zinc-blende CdTe, Na–In complex (Na_Cd–In_Cd), charge 0, atom: Te with 1 In at 2.78 Å, 2 Cd at 2.85 Å and 1 Na at 2.98 Å, 2.8 Å from the defect / HSE06 ΔSCF on r2SCAN geometries (remark: such values missed their lab check, which had only other elements) / core-level Te 3d binding-energy shift (relative to the perfect crystal) -0.01 eV